formula & symmetry & system & functional & remark & result \\
\hline
Hf2ZrN2 & R-3m & interstitial Cu & r2SCAN & - & binding energy of a single interstitial Cu atom -2.54 eV; effective volume of one added copper atom 14.3 Å^3; change in total magnetic moment of the cell on adding one Cu atom 0.00 Bohr magnetons \\
Ni$_8$LaSrB$_2$ & P6/mmm & Cu interstitial defect ($\mathrm{Cu_{i}}$) & r2SCAN & with the framework broken & binding energy of a single interstitial Cu atom -1.91 eV \\
ZnCdTe$_2$ & P$\bar{4}$m2 & Cu interstitial defect ($\mathrm{Cu_{i}}$) & r2SCAN+rVV10 & - & binding energy of a single interstitial Cu atom -2.35 eV; effective volume of one added copper atom 17.9 Å^3; change in total magnetic moment of the cell on adding one Cu atom 0.00 Bohr magnetons \\
Hg$_2$MgTe$_3$ & Cc & Cu interstitial defect ($\mathrm{Cu_{i}}$) & r2SCAN+rVV10 & - & binding energy of a single interstitial Cu atom -1.53 eV; effective volume of one added copper atom 19.2 Å^3; change in total magnetic moment of the cell on adding one Cu atom 0.00 Bohr magnetons \\
neodymium magnesium titanate & P2$_1$/c & Cu interstitial defect ($\mathrm{Cu_{i}}$) & r2SCAN & - & binding energy of a single interstitial Cu atom -5.20 eV; effective volume of one added copper atom 16.4 Å^3 \\
Sc$_3$YO$_6$ & Ia$\bar{3}$ & Cu interstitial defect ($\mathrm{Cu_{i}}$) & r2SCAN & - & binding energy of a single interstitial Cu atom -4.51 eV; effective volume of one added copper atom 9.2 Å^3; change in total magnetic moment of the cell on adding one Cu atom 0.00 Bohr magnetons \\
HoY3Fe4Ge8O28 & P1 & interstitial Cu & r2SCAN+U & 4f moments left out & binding energy of a single interstitial Cu atom -1.98 eV; effective volume of one added copper atom 12.3 Å^3; change in total magnetic moment of the cell on adding one Cu atom 1 Bohr magnetons \\
Zr$_2$Ba$_3$O$_7$ & I4/mmm & Cu interstitial defect ($\mathrm{Cu_{i}}$) & r2SCAN & - & binding energy of a single interstitial Cu atom -4.22 eV; effective volume of one added copper atom 13.7 Å^3; change in total magnetic moment of the cell on adding one Cu atom 1 Bohr magnetons \\
Cu$_3$Ni$_2$La$_3$ & Cmcm & native Cu interstitial ($\mathrm{Cu_{i}}$) & r2SCAN & - & binding energy of a single interstitial Cu atom -0.58 eV; effective volume of one added copper atom 13.4 Å^3; change in total magnetic moment of the cell on adding one Cu atom 0.00 Bohr magnetons \\
Zr$_5$N$_6$ & C2/m & Cu interstitial defect ($\mathrm{Cu_{i}}$) & r2SCAN & with the framework broken & binding energy of a single interstitial Cu atom -0.38 eV \\
PdMg$_4$Y & Pmma & Cu interstitial defect ($\mathrm{Cu_{i}}$) & r2SCAN & - & binding energy of a single interstitial Cu atom -0.40 eV; effective volume of one added copper atom 8.5 Å^3; change in total magnetic moment of the cell on adding one Cu atom 0.00 Bohr magnetons \\
MnCuAs & Pnma & interstitial Cu & r2SCAN & may include the filling of a band & binding energy of a single interstitial Cu atom -2.04 eV \\
TaLiO$_2$ & P6$_3$/mmc & Cu interstitial defect ($\mathrm{Cu_{i}}$) & r2SCAN & may include the filling of a band & binding energy of a single interstitial Cu atom -6.95 eV \\
ferroelectric orthorhombic hafnium(IV) oxide & - & Cu interstitial defect ($\mathrm{Cu_{i}}$) & r2SCAN & - & binding energy of a single interstitial Cu atom -5.47 eV; effective volume of one added copper atom 9.8 Å^3; change in total magnetic moment of the cell on adding one Cu atom 1 Bohr magnetons \\
MoMg$_3$O$_6$ & R3 & Cu interstitial defect ($\mathrm{Cu_{i}}$) & r2SCAN & - & binding energy of a single interstitial Cu atom -2.70 eV; effective volume of one added copper atom 9.6 Å^3; change in total magnetic moment of the cell on adding one Cu atom 1 Bohr magnetons \\
TiZrN$_2$ & R$\bar{3}$m & Cu interstitial defect ($\mathrm{Cu_{i}}$) & r2SCAN & - & binding energy of a single interstitial Cu atom -5.99 eV; effective volume of one added copper atom 17.2 Å^3; change in total magnetic moment of the cell on adding one Cu atom 0.00 Bohr magnetons \\
indium mononitride & - & Cu interstitial defect ($\mathrm{Cu_{i}}$) & r2SCAN & - & binding energy of a single interstitial Cu atom -2.53 eV; effective volume of one added copper atom 12.6 Å^3; change in total magnetic moment of the cell on adding one Cu atom 0.00 Bohr magnetons \\
V2SiO7 & Pa-3 & interstitial Cu & r2SCAN & - & binding energy of a single interstitial Cu atom -1.41 eV; effective volume of one added copper atom 4.8 Å^3; change in total magnetic moment of the cell on adding one Cu atom 1 Bohr magnetons \\
Hg4BeSe5 & I-4 & interstitial Cu & r2SCAN+rVV10 & may include the filling of a band & binding energy of a single interstitial Cu atom -1.23 eV \\
CdHgTe$_2$ & P$\bar{4}$m2 & Cu interstitial defect ($\mathrm{Cu_{i}}$) & r2SCAN+rVV10 & may include the filling of a band & binding energy of a single interstitial Cu atom -1.55 eV \\
PbZrO3 & Pbam & interstitial Cu & BEEF-vdW & may include the filling of a band & binding energy of a single interstitial Cu atom -3.18 eV \\
B2 NiMn & Pm$\bar{3}$m & Cu interstitial defect ($\mathrm{Cu_{i}}$) & r2SCAN & with the framework broken & binding energy of a single interstitial Cu atom -4.44 eV \\